Relaxed structures from a DFT study of these cases:
- C on O's site with added H near the interface of amorphous Al2O3 on amorphous In3GaZn2O8
- C on O's site near the interface of amorphous Al2O3 on amorphous In3GaZn2O8

They can include metastable forms and reference structures, such as a clean host or a free molecule. Learned potentials proposed many of the starting structures, and made any amorphous part.

A periodic cell (Al52CGa10In30O157Zn20, charge +3, net moment 1 μB), relaxed in HSE06:
270
Lattice="11 0 0 0 11 0 0 0 26.1985" pbc="T T T"
O 0.292 10.028 0.213
O 7.547 9.467 0.297
In 8.306 3.488 0.365
In 2.596 3.806 0.628
Zn 3.565 0.36 0.709
O 5.588 7.172 0.695
Zn 6.855 0.212 0.783
Ga 5.781 5.287 1.039
O 9.229 5.136 1.109
In 3.5 7.47 1.087
In 9.397 9.1 1.093
O 5.994 3.208 1.155
O 1.326 7.692 1.175
In 0.079 6.017 1.332
O 3.897 5.243 1.409
Zn 0.097 2.462 1.543
O 3.277 9.7 1.725
O 9.243 2.266 1.754
O 3.316 2.062 1.887
Zn 1.345 9.688 1.917
O 1.067 4.029 2.246
O 9.492 7.494 2.417
O 5.855 0.128 2.478
O 0.866 0.831 2.545
O 8.906 10.497 2.669
In 5.365 2.144 2.766
O 6.538 5.65 2.817
Zn 8.484 5.743 2.764
O 3.994 7.313 3.15
Ga 2.347 1.565 3.41
Zn 4.206 5.234 3.371
Ga 10.39 0.147 3.512
In 4.362 9.525 3.498
Zn 8.994 2.71 3.582
O 0.272 9.462 3.614
O 0.595 6.531 3.722
O 7.231 2.011 3.876
O 9.556 4.495 4.131
Ga 10.233 7.772 4.113
O 4.74 3.535 4.203
In 7.346 10.748 4.156
O 3.498 0.384 4.266
In 0.712 4.472 4.301
Zn 2.38 7.16 4.253
O 6.183 9.004 4.267
In 6.447 6.967 4.543
O 10.13 1.462 4.755
O 1.794 2.613 4.841
O 2.677 5.319 4.788
O 8.562 7.161 4.993
O 3.053 8.746 5.211
Zn 1.306 9.517 5.252
In 6.473 2.859 5.582
O 6.878 4.944 5.705
O 8.774 10.248 5.783
O 6.355 0.597 5.899
O 10.882 8.158 5.916
Zn 4.355 0.59 5.951
In 3.329 3.847 5.957
In 8.946 5.023 6.069
O 5.283 6.988 6.291
Zn 1.303 1.599 6.51
O 4.674 2.438 6.626
O 0.12 4.75 6.616
In 9.427 1.006 6.702
O 1.106 10.676 6.729
O 8.312 2.91 6.794
In 8.86 8.434 6.85
Zn 0.385 6.618 7.002
In 4.002 8.336 7.076
Zn 5.862 5.454 7.282
O 2.194 3.041 7.543
O 4.376 10.422 7.536
O 9.254 6.45 7.584
O 1.871 7.741 7.772
In 6.526 10.881 7.838
O 10.953 1.717 8.001
O 7.119 8.891 7.973
Ga 0.826 9.351 7.971
O 4.18 4.791 8.072
O 8.371 0.683 8.547
In 0.401 3.703 8.54
In 4.011 2.652 8.608
O 10.152 8.964 8.628
In 7.711 2.781 8.826
O 6.787 4.751 8.937
O 5.833 1.601 9.043
Zn 8.472 5.758 9.194
O 4.432 8.349 9.211
O 9.469 4.052 9.535
Zn 0.99 0.793 9.589
O 1.652 9.804 9.573
In 3.689 10.325 9.605
O 2.907 1.25 9.67
Zn 2.196 7.625 9.71
In 6.623 8.323 9.875
In 4.784 5.33 9.984
Ga 10.117 8.165 10.344
O 1.408 3.998 10.383
O 8.481 7.253 10.434
In 8.823 0.156 10.606
O 0.51 7.016 10.618
O 4.386 3.372 10.686
O 10.58 1.246 10.816
O 6.942 10.224 10.755
O 7.769 2.147 10.943
O 3.176 6.473 10.919
Zn 5.814 1.954 11.011
O 5.942 6.668 10.984
Ga 2.655 3.003 11.38
In 9.055 3.621 11.537
O 9.878 9.512 11.545
O 4.134 9.795 11.649
In 1.441 5.625 11.873
O 2.045 1.426 12.13
In 4.447 7.734 12.122
Zn 7.78 6.838 12.315
Ga 0.129 1.375 12.583
Zn 6.205 10.272 12.572
O 5.263 1.241 12.748
O 10.577 3.203 12.791
O 2.649 4.194 12.821
O 8.16 4.941 12.826
O 6.295 8.302 12.917
In 3.404 0.161 13.044
O 9.723 0.339 13.361
Ga 9.856 9.406 13.486
O 8.832 7.853 13.648
O 3.592 6.89 13.735
O 0.335 5.715 13.786
Zn 4.064 4.921 13.879
O 5.765 4.021 14.121
Ga 5.907 2.191 14.214
O 0.579 8.734 14.227
Al 10.773 4.118 14.261
O 7.726 2.419 14.435
Al 7.691 4.266 14.424
C 0.947 1.499 14.456
O 6.52 10.512 14.556
In 7.19 8.512 14.796
O 0.955 2.714 14.896
Al 0.408 7.053 14.96
O 1.429 0.647 15.293
In 9.044 0.957 15.306
O 9.421 4.193 15.366
Al 1.38 9.76 15.437
O 9.253 9.83 15.364
O 7.301 5.635 15.548
Al 3.576 7.312 15.46
O 3.02 9.124 15.659
O 5.169 1.567 15.852
O 3.988 5.542 15.924
O 1.864 6.669 15.873
O 5.481 7.522 15.87
Al 6.151 0.1 16.17
O 10.131 7.196 16.186
Al 5.687 5.69 16.413
O 2.872 3.282 16.495
Al 8.6 6.376 16.536
O 10.387 1.984 16.737
Al 2.357 5.086 16.673
O 7.718 0.439 16.847
Al 1.167 2.622 16.776
O 7.921 8.084 16.837
Al 9.677 8.881 16.812
O 0.374 9.6 16.85
Al 4.472 2.761 17.036
O 0.622 4.319 17.015
O 5.414 9.841 17.113
Al 9.685 3.618 17.242
O 5.682 4.035 17.258
Al 3.727 9.469 17.27
Al 6.059 8.124 17.578
O 8.813 5.165 17.788
O 8.026 2.88 17.868
O 3.939 7.844 17.875
O 6.427 6.286 18.015
O 2.592 10.524 18.016
Al 7.154 4.385 18.228
Al 7.847 1.235 18.396
O 2.465 5.421 18.401
O 4.161 1.913 18.534
O 1.429 2.271 18.521
Al 0.94 9.695 18.526
O 10.026 9.112 18.912
Al 2.611 1.013 19.015
Al 2.777 7.074 18.968
O 10.318 3.489 19.096
Al 1.017 4.48 19.053
O 1.332 8.086 19.081
O 6.401 0.586 19.158
O 6.632 8.523 19.209
O 9.286 0.835 19.355
O 10.968 5.828 19.395
Al 10.844 1.792 19.457
O 0.789 0.123 19.57
Al 7.116 6.845 19.72
Al 9.347 5.095 19.844
Al 10.623 7.493 19.821
O 7.426 4.761 19.936
O 8.851 6.896 19.933
Al 5.077 1.524 20.07
Al 6.256 10.021 20.215
Al 9.385 10.259 20.185
O 4.569 9.352 20.425
O 3.356 0.877 20.603
O 3.397 6.803 20.565
O 1.823 4.247 20.767
O 5.875 6.427 20.913
O 5.863 2.895 20.964
O 7.881 9.995 20.99
O 0.467 1.876 21.159
O 5.673 0.426 21.448
Al 6.08 4.692 21.367
Al 4.801 7.811 21.407
Al 0.88 0.147 21.474
O 9.74 4.685 21.539
O 0.073 7.508 21.533
Al 2.876 5.483 21.581
O 2.005 9.79 21.565
Al 3.727 10.377 21.59
O 10.324 10.348 21.662
Al 1.331 3.086 22.031
O 4.286 4.6 22.218
Al 6.483 1.788 22.305
Al 10.987 5.79 22.421
Al 1.638 8.131 22.379
O 6.107 8.624 22.352
O 8.149 2.289 22.717
O 1.75 6.26 22.688
O 3.511 8.229 22.661
Al 7.507 9.52 22.665
O 7.129 4.86 22.858
O 2.699 2.444 23.023
Al 8.797 4.136 22.98
O 0.521 4.022 23.228
O 3.954 10.915 23.321
O 0.96 0.411 23.366
Al 10.39 9.946 23.387
Al 4.091 3.422 23.529
O 8.945 8.873 23.475
O 7.06 0.043 23.638
O 5.555 2.425 23.696
O 9.737 5.914 23.686
Al 2.593 0.861 23.849
O 0.682 8.774 23.857
Al 8.41 1.344 24.229
O 4.936 6.406 24.209
Al 6.509 5.772 24.264
Al 4.109 7.901 24.258
Al 9.196 7.369 24.427
Al 5.396 10.772 24.352
O 9.794 0.27 24.528
O 9.308 3.447 24.619
Al 0.055 3.798 24.893
O 7.516 7.11 24.894
O 5.282 9.114 24.958
Al 0.462 0.561 25.326
O 3.985 3.389 25.309
O 2.756 8.01 25.373
O 2.273 0.558 25.512
Al 5.679 2.613 25.592
O 6.593 4.601 25.598
Al 0.971 8.372 25.62
O 7.447 1.772 25.67
O 5.169 0.776 25.823
O 0.401 2.282 25.799
O 10.232 7.705 25.82
O 0.993 4.895 25.917
Al 6.513 8.212 25.859

A periodic cell (Al52CGa10In30O157Zn20, charge +2), relaxed in HSE06:
270
Lattice="11 0 0 0 11 0 0 0 26.1985" pbc="T T T"
O 0.295 10.031 0.213
O 7.545 9.469 0.294
In 8.312 3.493 0.353
In 2.595 3.789 0.642
Zn 3.565 0.356 0.712
O 5.586 7.165 0.702
Zn 6.861 0.216 0.794
Ga 5.775 5.277 1.045
O 9.245 5.132 1.115
In 3.496 7.466 1.087
In 9.395 9.1 1.094
O 5.978 3.198 1.153
O 1.319 7.693 1.178
O 3.889 5.238 1.409
In 0.094 6.003 1.372
Zn 0.089 2.446 1.551
O 9.232 2.263 1.743
O 3.273 9.695 1.724
O 3.303 2.051 1.893
Zn 1.341 9.692 1.925
O 1.069 3.998 2.267
O 9.462 7.497 2.416
O 5.852 0.127 2.474
O 0.863 0.82 2.555
O 8.897 10.501 2.66
In 5.348 2.14 2.773
O 6.539 5.639 2.808
Zn 8.483 5.729 2.764
O 3.98 7.304 3.145
Ga 2.337 1.563 3.43
Zn 4.183 5.234 3.375
Ga 10.38 0.136 3.521
In 4.349 9.52 3.504
Zn 8.975 2.709 3.571
O 0.261 9.452 3.613
O 0.571 6.503 3.675
O 7.212 2.015 3.87
O 9.541 4.49 4.13
Ga 10.215 7.753 4.104
O 4.724 3.545 4.2
Zn 2.349 7.153 4.229
In 7.341 10.748 4.159
O 3.52 0.392 4.257
In 0.694 4.447 4.328
O 6.178 9 4.255
In 6.446 6.96 4.528
O 10.1 1.467 4.734
O 2.648 5.319 4.787
O 1.789 2.594 4.872
O 8.546 7.15 4.992
O 3.021 8.736 5.188
Zn 1.264 9.488 5.282
In 6.466 2.856 5.588
O 6.876 4.938 5.695
O 8.791 10.249 5.771
O 6.364 0.598 5.899
O 10.864 8.122 5.886
Zn 4.358 0.577 5.958
In 3.322 3.864 5.967
In 8.939 5.021 6.076
O 5.247 6.955 6.239
Zn 1.342 1.585 6.596
O 4.658 2.431 6.612
O 0.101 4.753 6.606
In 9.435 1.021 6.699
O 8.3 2.917 6.794
O 1.115 10.661 6.75
In 8.868 8.438 6.85
Zn 0.367 6.62 7.033
In 3.979 8.299 7.047
Zn 5.867 5.463 7.273
O 4.406 10.367 7.499
O 2.185 3.088 7.556
O 9.255 6.454 7.592
O 1.842 7.755 7.778
In 6.529 10.866 7.837
O 10.938 1.725 7.997
O 7.126 8.872 7.964
Ga 0.837 9.389 8.04
O 4.183 4.798 8.051
O 8.362 0.683 8.528
In 4.01 2.656 8.601
In 0.379 3.69 8.557
O 10.149 8.981 8.64
In 7.692 2.783 8.827
O 6.778 4.767 8.926
O 5.834 1.607 9.027
Zn 8.468 5.762 9.205
O 4.436 8.266 9.151
O 2.936 1.149 9.478
O 9.446 4.05 9.54
In 3.731 10.264 9.582
Zn 2.182 7.628 9.725
O 1.672 9.752 9.651
Zn 1.068 0.785 9.816
In 6.609 8.31 9.872
In 4.761 5.345 9.971
O 1.396 4.031 10.385
O 8.471 7.257 10.44
Ga 10.1 8.177 10.361
In 8.801 0.154 10.579
O 0.485 7.019 10.617
O 4.348 3.37 10.664
O 6.932 10.214 10.724
O 10.519 1.277 10.837
O 7.732 2.14 10.935
O 3.163 6.474 10.929
Zn 5.768 1.912 11.012
O 5.934 6.656 10.994
Ga 2.639 3.044 11.409
In 9.032 3.589 11.541
O 9.861 9.533 11.556
O 4.197 9.761 11.585
O 1.988 1.403 11.908
In 1.423 5.644 11.881
In 4.452 7.731 12.138
Zn 7.78 6.843 12.33
Zn 6.097 10.285 12.546
Ga 0.188 1.42 12.599
O 5.219 1.2 12.726
O 10.568 3.232 12.793
O 2.629 4.204 12.846
O 8.158 4.933 12.833
O 6.307 8.306 12.929
In 3.197 10.968 13.097
O 9.885 0.343 13.45
Ga 9.891 9.404 13.497
O 8.854 7.849 13.648
O 3.6 6.867 13.739
O 0.316 5.763 13.768
Zn 4.073 4.901 13.891
O 5.757 3.973 14.096
Ga 5.899 2.128 14.174
Al 10.727 4.182 14.244
O 0.59 8.743 14.238
O 7.731 2.406 14.428
Al 7.646 4.25 14.417
C 1.009 1.639 14.499
O 6.525 10.539 14.554
In 7.216 8.55 14.794
O 0.919 2.865 14.911
Al 0.436 7.079 14.965
In 9.055 0.957 15.319
O 1.393 0.851 15.446
O 9.409 4.266 15.389
Al 1.459 9.844 15.363
O 9.207 9.815 15.361
Al 3.579 7.294 15.459
O 7.273 5.613 15.552
O 3.014 9.059 15.734
O 5.185 1.576 15.861
O 3.997 5.527 15.933
O 1.872 6.625 15.869
O 5.477 7.519 15.885
Al 6.153 0.105 16.17
O 10.158 7.195 16.189
Al 5.683 5.7 16.438
O 2.869 3.274 16.508
Al 8.63 6.34 16.482
O 10.352 2.011 16.748
Al 2.364 5.065 16.688
Al 1.156 2.59 16.772
O 7.933 8.048 16.821
Al 9.699 8.878 16.792
O 0.397 9.648 16.79
O 7.72 0.446 16.856
Al 4.479 2.763 17.03
O 0.628 4.305 17.089
O 5.429 9.843 17.122
Al 9.688 3.635 17.265
O 5.677 4.042 17.281
Al 3.747 9.447 17.3
Al 6.079 8.122 17.576
O 8.816 5.183 17.801
O 8.021 2.898 17.888
O 3.993 7.846 17.948
O 6.424 6.284 18.041
O 2.615 10.524 18.027
Al 7.153 4.406 18.238
Al 7.853 1.249 18.395
O 2.482 5.422 18.414
O 4.167 1.921 18.539
O 1.422 2.25 18.526
Al 0.951 9.703 18.477
O 10.033 9.11 18.879
Al 2.624 1.016 19.011
Al 1.016 4.477 19.039
Al 2.791 7.074 18.978
O 10.309 3.486 19.125
O 1.34 8.092 19.051
O 6.409 0.599 19.163
O 6.662 8.538 19.204
O 9.284 0.832 19.36
O 10.977 5.827 19.407
Al 10.845 1.787 19.458
O 0.782 0.103 19.564
Al 7.13 6.857 19.721
Al 10.638 7.497 19.806
Al 9.354 5.1 19.854
O 7.435 4.772 19.951
O 8.864 6.905 19.955
Al 5.084 1.535 20.069
Al 6.273 10.036 20.195
Al 9.392 10.248 20.17
O 4.601 9.357 20.449
O 3.367 0.879 20.602
O 3.39 6.813 20.587
O 1.823 4.243 20.771
O 5.882 6.439 20.915
O 5.866 2.911 20.963
O 7.886 9.987 20.994
O 0.474 1.863 21.161
Al 6.09 4.707 21.366
Al 4.809 7.814 21.425
Al 0.884 0.132 21.459
O 5.688 0.442 21.454
O 0.097 7.515 21.52
O 9.746 4.685 21.55
Al 2.873 5.479 21.584
O 2.023 9.79 21.567
Al 3.739 10.387 21.59
O 10.33 10.334 21.654
Al 1.328 3.082 22.032
O 4.288 4.603 22.222
Al 6.481 1.815 22.301
Al 10.992 5.798 22.416
Al 1.651 8.127 22.379
O 6.11 8.6 22.401
O 8.149 2.283 22.741
O 1.752 6.255 22.698
O 3.516 8.225 22.675
Al 7.51 9.505 22.665
O 7.133 4.862 22.865
O 2.7 2.439 23.022
Al 8.806 4.146 22.994
O 0.528 4.018 23.237
O 3.96 10.915 23.323
O 0.959 0.399 23.365
Al 10.402 9.941 23.381
Al 4.088 3.424 23.532
O 8.954 8.871 23.471
O 7.062 0.015 23.655
O 5.556 2.432 23.697
O 9.744 5.934 23.677
Al 2.592 0.856 23.845
O 0.69 8.768 23.857
Al 8.382 1.292 24.227
O 4.934 6.392 24.225
Al 6.511 5.771 24.273
Al 4.109 7.889 24.269
Al 9.196 7.376 24.431
Al 5.394 10.755 24.36
O 9.793 0.26 24.526
O 9.317 3.494 24.633
Al 0.064 3.804 24.904
O 7.516 7.111 24.901
O 5.268 9.107 24.98
Al 0.461 0.559 25.324
O 3.981 3.383 25.312
O 2.75 7.998 25.376
O 2.275 0.561 25.51
Al 5.675 2.604 25.595
O 6.597 4.601 25.606
Al 0.967 8.368 25.624
O 7.447 1.769 25.668
O 5.167 0.771 25.821
O 0.395 2.278 25.801
O 10.226 7.716 25.822
O 1.002 4.891 25.938
Al 6.51 8.209 25.869

A periodic cell (Al52CGa10In30O157Zn20, charge +1, net moment 1 μB), relaxed in HSE06:
270
Lattice="11 0 0 0 11 0 0 0 26.1985" pbc="T T T"
O 0.332 10.046 0.215
In 8.31 3.518 0.332
O 7.54 9.461 0.274
In 2.585 3.767 0.646
O 5.562 7.144 0.694
Zn 6.912 0.224 0.81
Zn 3.603 0.335 0.752
O 5.975 3.195 1.15
O 9.235 5.178 1.058
Ga 5.75 5.255 1.061
In 3.484 7.45 1.12
In 9.392 9.104 1.084
O 1.319 7.707 1.192
O 3.867 5.22 1.435
In 0.094 6.012 1.397
Zn 0.077 2.444 1.577
O 9.211 2.27 1.696
O 3.27 9.678 1.749
O 3.292 2.043 1.904
Zn 1.336 9.704 1.954
O 1.043 4.01 2.275
O 5.838 0.13 2.445
O 9.432 7.517 2.423
O 0.866 0.816 2.55
O 8.849 10.525 2.576
Zn 8.447 5.75 2.722
In 5.335 2.135 2.766
O 6.512 5.637 2.796
O 3.944 7.283 3.186
Zn 4.117 5.185 3.416
Ga 10.329 0.135 3.46
Ga 2.336 1.561 3.452
Zn 8.877 2.75 3.504
O 0.56 6.537 3.644
O 0.234 9.475 3.636
In 4.272 9.483 3.565
O 7.16 1.998 3.918
O 9.431 4.522 4.039
Ga 10.193 7.766 4.107
In 7.262 10.732 4.127
O 4.691 3.505 4.191
O 6.129 8.973 4.233
O 3.507 0.376 4.286
In 0.626 4.474 4.315
Zn 2.316 7.133 4.284
O 10.031 1.505 4.598
In 6.386 6.934 4.554
O 2.655 5.3 4.832
O 1.756 2.605 4.863
O 8.512 7.166 5.002
O 2.932 8.738 5.23
Zn 1.168 9.522 5.373
In 6.315 2.936 5.572
O 8.774 10.219 5.616
O 6.825 5.036 5.672
O 10.8 8.157 5.905
Zn 4.328 0.566 6.012
O 6.346 0.564 5.96
In 8.933 5.045 6.045
In 3.121 3.869 6.149
O 0.079 4.893 6.314
O 5.196 7.022 6.306
In 9.123 1.105 6.45
Zn 1.147 1.609 6.478
O 4.54 2.431 6.612
O 8.098 3 6.742
In 8.822 8.436 6.779
O 1.186 10.692 6.862
Zn 0.347 6.626 7.05
In 3.875 8.329 7.098
Zn 5.836 5.502 7.291
O 10.591 2.034 7.467
O 9.303 6.487 7.647
O 4.349 10.37 7.61
O 2.116 2.841 7.716
O 1.748 7.832 7.857
In 6.461 10.85 7.941
O 7.175 8.862 7.971
O 4.144 4.745 8.059
Ga 0.897 9.531 8.216
O 8.341 0.668 8.408
In 3.989 2.591 8.661
In 7.73 2.831 8.824
O 5.91 1.734 8.949
O 6.805 4.85 8.902
O 10.162 9.296 8.879
In 0.326 3.087 9.017
O 4.374 8.141 9.198
Zn 8.595 5.66 9.254
O 9.403 3.89 9.705
Zn 2.209 7.607 9.782
In 6.538 8.179 9.801
O 1.856 9.73 9.806
In 3.998 10.191 9.804
O 3.282 1.141 10.004
In 4.748 5.308 9.983
In 9.253 0.147 10.18
O 10.842 1.409 10.329
O 1.742 3.9 10.289
O 6.155 10.207 10.343
O 8.462 7.283 10.406
Ga 10.095 8.157 10.381
Zn 1.483 0.519 10.542
O 0.459 7 10.602
O 4.573 3.361 10.714
O 7.879 1.729 10.926
Zn 5.876 1.797 10.941
O 3.139 6.422 10.989
O 5.921 6.59 11.044
Ga 2.894 2.985 11.463
O 9.854 9.601 11.602
In 9.165 3.064 11.806
In 1.339 5.433 11.764
O 3.893 9.716 11.966
O 2.042 1.486 12.239
Zn 7.757 6.599 12.168
In 4.392 7.659 12.204
O 10.951 3.787 12.434
Zn 5.993 10.3 12.432
O 8.002 4.694 12.57
O 5.182 1.211 12.744
O 6.304 8.405 12.702
O 2.758 4.208 12.818
O 9.926 1.466 13.273
In 3.346 0.122 13.373
Ga 9.903 9.098 13.389
Ga 0.699 1.869 13.511
O 8.739 7.68 13.561
O 0.47 5.969 13.677
O 3.681 6.944 13.923
Zn 3.998 4.982 13.998
O 5.667 4.014 14.076
Al 10.851 4.396 14.079
Ga 5.831 2.194 14.19
Al 7.525 4.304 14.226
O 0.638 8.698 14.194
O 7.636 2.495 14.433
O 6.408 10.476 14.508
In 7.042 8.45 14.622
C 1.681 0.599 14.782
O 0.868 3.201 14.817
O 9.423 10.031 14.917
O 9.364 4.56 14.975
Al 0.576 7.083 14.959
In 9.107 1.169 15.186
O 7.227 5.694 15.39
Al 1.39 9.73 15.445
Al 3.621 7.341 15.675
O 3.019 9.11 15.733
O 5.197 1.58 15.861
O 5.535 7.591 15.913
O 1.956 1.02 15.983
O 4.046 5.583 16.049
Al 8.894 5.929 16.018
O 1.884 6.652 15.997
O 10.097 7.23 15.959
Al 6.194 0.094 16.135
Al 9.616 8.944 16.364
O 2.92 3.37 16.503
Al 5.751 5.765 16.466
Al 1.18 2.648 16.558
O 7.922 8.502 16.61
O 7.811 0.452 16.738
O 10.364 2.067 16.664
Al 2.389 5.078 16.751
O 0.26 9.599 16.829
Al 4.505 2.806 17.03
O 0.604 4.31 17.174
O 5.424 9.893 17.153
O 5.763 4.069 17.271
Al 3.743 9.464 17.336
Al 9.797 3.546 17.493
Al 6.341 8.268 17.48
O 8.866 5.1 17.567
O 3.848 7.785 17.791
O 8.091 2.845 17.933
O 6.574 6.381 17.974
O 2.572 10.434 18.126
Al 7.264 4.391 18.183
Al 7.922 1.178 18.345
O 4.181 1.92 18.509
O 1.41 2.287 18.507
O 2.505 5.381 18.479
Al 0.862 9.655 18.574
Al 2.598 1.014 18.982
Al 2.78 7.053 18.977
O 6.457 0.586 19.123
Al 1.054 4.425 19.076
O 1.336 8.037 19.083
O 10.305 3.454 19.246
O 6.749 8.586 19.173
O 10.145 9.116 19.183
O 9.328 0.805 19.367
Al 10.907 1.759 19.517
O 10.99 5.778 19.48
O 0.821 0.13 19.623
Al 7.177 6.88 19.666
O 7.513 4.757 19.9
Al 10.663 7.481 19.877
Al 5.107 1.536 20.029
Al 9.39 5.093 19.996
O 8.892 6.87 19.994
Al 6.317 10.057 20.185
Al 9.418 10.267 20.284
O 4.661 9.344 20.459
O 3.403 0.871 20.566
O 3.431 6.819 20.579
O 1.861 4.234 20.81
O 5.924 6.433 20.848
O 5.896 2.92 20.932
O 7.89 9.993 21.051
O 0.506 1.875 21.222
Al 6.12 4.711 21.335
O 5.722 0.457 21.424
Al 4.846 7.797 21.431
Al 0.91 0.146 21.529
Al 2.91 5.487 21.583
O 0.119 7.478 21.598
O 2.041 9.792 21.593
Al 3.759 10.389 21.571
O 9.779 4.658 21.651
O 10.336 10.406 21.763
Al 1.378 3.086 22.075
O 4.335 4.614 22.204
Al 6.485 1.829 22.284
Al 1.678 8.126 22.413
O 6.147 8.522 22.44
Al 0.049 5.78 22.506
O 1.818 6.253 22.731
O 3.545 8.224 22.678
Al 7.516 9.47 22.703
O 8.153 2.267 22.754
O 7.153 4.864 22.852
O 2.762 2.443 23.028
Al 8.798 4.098 23.03
O 0.604 4.033 23.288
O 4.002 10.916 23.309
O 1.019 0.429 23.419
Al 4.125 3.457 23.538
O 8.968 8.851 23.507
Al 10.404 9.927 23.45
O 5.579 2.446 23.69
O 7.073 10.983 23.678
O 9.799 5.92 23.762
Al 2.66 0.873 23.877
O 0.721 8.781 23.885
Al 8.387 1.263 24.239
O 4.93 6.361 24.216
Al 6.515 5.764 24.269
Al 4.114 7.864 24.278
Al 5.409 10.735 24.38
Al 9.203 7.358 24.472
O 9.819 0.267 24.562
O 9.348 3.463 24.638
Al 0.083 3.823 24.935
O 7.516 7.095 24.916
O 5.264 9.086 24.988
Al 0.517 0.577 25.336
O 3.995 3.389 25.315
O 2.761 7.976 25.391
O 2.333 0.576 25.539
Al 5.682 2.596 25.595
O 6.595 4.588 25.596
O 7.452 1.768 25.664
Al 0.988 8.381 25.651
O 5.178 0.768 25.819
O 0.452 2.3 25.827
O 10.237 7.743 25.84
Al 6.502 8.193 25.883
O 1.016 4.917 25.961
